Calculated properties

According to HSE06-D3(BJ)//r2SCAN+rVV10, the reaction Ti* + 4 F* + 4 Hacac(g) → Ti vacancy + Ti(acac)4(g) + 4 HF(g) at a top Ti atom (originally bonded to 4 O and 2 F) on fluorinated anatase TiO2(101), with 10.3 F per nm² (1.16 nm² cell) (remark: r2SCAN+rVV10 missed its lab check on which materials etch) has an overall reaction energy per removed atom of 5.30 eV.

At the ωB97X-D3(BJ) level, gaseous CuCp(NCMe)⁺ (doublet, cation of: (acetonitrile)(cyclopentadienyl)copper) shows a net atomic charge of copper in the Hirshfeld scheme of 0.52 e, a Hirshfeld partial charge on the cyclopentadienyl (Cp) ligand of 0.23 e, a Hirshfeld charge on the acetonitrile ligand of 0.25 e, a Hirshfeld atomic spin population of copper of 0.25, a cyclopentadienyl ligand spin population from Hirshfeld analysis of 0.73 and a Hirshfeld spin population on the acetonitrile ligand of 0.02.

At the harmonic transition-state theory on RPBE//rev-vdW-DF2 level, the reaction CCHCH(O)CCC* → CCCCHO* + CHC* on Mo(110) shows a log10 k$_{fwd}$ (s⁻¹) at 200 °C of 9.3, a log10 k$_{fwd}$ (s⁻¹) at 300 °C of 10.0, a log10 k$_{fwd}$ (s⁻¹) at 400 °C of 10.5 and a log10 of the backward rate constant in site⁻¹ s⁻¹ at 300 °C and unit coverages of -0.3.

According to DFT-HSE06, an O vacancy holding one H in amorphous InGaZnO4 of low density (5.24 g/cm³) (remark: a learned potential made the glass; not checked against measurements) has a SD over sites of the lowest one-hop barrier from H on a metal to a hydroxyl, charge state +1 of 0.28 eV and a SD over sites of the lowest one-hop barrier, H moving among the metal atoms, q = +1 of 0.72 eV.

According to r2SCAN+rVV10, a vacuum-separated ZrO$_2$ (010) slab containing 6 cation layers and constructed from the monoclinic structure (space group P21/c) (1 O removed per 27 Å² of each surface, with 2 F added in place of each) (remark: not checked against measurements) has an interlayer relaxation between cation layers 1 and 2 relative to the bulk (numbered from the surface, averaged over both faces) of 0.0 %, an interlayer relaxation between cation layers 2 and 3 relative to the bulk (numbered from the surface, averaged over both faces) of 0.4 % and an interlayer relaxation between cation layers 3 and 4 relative to the bulk (numbered from the surface, averaged over both faces) of -0.1 %.

At the rev-vdW-DF2 level, O elimination from cyclo[CH(O)CH$_2$CH$_2$CHCHCH$_2$CH$_2$CH]* on Rh(111) to give cod* + O* (cod: 1,5-cyclooctadiene) shows an O–C distance in the transition state, breaking bond of 1.96 Å, an abs(ν$_{imag}$) at the TS, rigid slab of 414 cm-1, a q$_{Bader}$(ads) at the TS of -0.71 e and a ZPE correction to E$_a$,fwd of -0.08 eV.

According to DFT-r2SCAN, migration of the Mo interstitial in 4H-SiC (path: the lowest for long-range travel within one plane, charge +1) (remark: a rival form or path lies close; not checked against measurements) has a pressure derivative of the migration barrier, dE_m/dP of 4.7 Å³.

At the DFT-r2SCAN level, fluorite CoSi$_2$ Σ11 (113)[1$\bar{1}$0] STGB containing Ti substituted for Si (solute coverage of 1.07 nm⁻²) (remark: not checked against measurements) shows a most-stable-site segregation energy, bulk CoSi$_2$ same-site reference, negative when bound of -0.61 eV.

At the r2SCAN+rVV10 level, the reaction BH3(g) → BH2* + H* (dissociative adsorption) at two top atoms that surface each other across a trough (bare Si and bare Si) on otherwise H-saturated Si(110) (1.25 nm² simulation cell) (remark: not checked against measurements) shows a product energy referenced to the separated reactants of -2.18 eV.

According to ωB97X-D3(BJ), the transition state of the gas-phase addition Mo((CH3)3CN)2(N(CH3)2)2 + H2O → Mo((CH3)3CNH)((CH3)3CN)(N(CH3)2)2(OH) (reaction path with spin multiplicity 1) has a magnitude of the imaginary wavenumber of 1276 cm-1, a length of the additional Mo-H bond between the two reactants of 2.17 Å, a Mayer bond order of the additional Mo–H bond between the two reactants of 0.12 and a Hirshfeld fragment charge (first reactant) of 0.15 e.

At the HSE06 (partly with r2SCAN force constants) + T-matrix and Boltzmann transport level, B at the Ga position (B$_{Ga}$) in hexagonal GaN (defect charge q = 0, n$_{def}$ = 1 × 10^20 cm^-3, orientation-averaged) (remark: the same calculation in r2SCAN missed its lab check; from a small supercell, whose images affect the defect strongly) shows a reduction in lattice thermal conductivity at 300 K of 34 % and a 1/κ$_{defective}$ − 1/κ$_{pristine}$ at 300 K of 2.1 m K/kW.

At the LAK ΔSCF on r2SCAN geometries level, an O atom (neighbours Zn at 1.89 Å (which has 4 O), Zn at 1.94 Å (4 O), Zn at 1.98 Å (4 O), Zn at 2.08 Å (4 O)) in amorphous In-Zn mixed oxide with a molar In-to-Zn ratio of 1:3 (defect-free, melt-quenched sample 2) (remark: not checked against measurements; a learned potential made the glass) shows an E$_B$(O 1s) − ⟨E$_B$(O 1s, defect-free film)⟩ of 0.54 eV.